Computed values

| Compound | Space group | Method | Result |
|---|---|---|---|
| Ni5ZrO10B2 | #62 | r2SCAN+U | mass density 5.33 g/cm3; energy relative to competing phases 3 meV/atom |
| Bi2S6O21 | #2 | r2SCAN | magnetic moment 0.00 Bohr magnetons per atom |
| NiCuO2 | #12 | r2SCAN+U | heat of formation -1.01 eV/atom |
| BeNaAs | #194 | r2SCAN | heat of formation -0.54 eV/atom |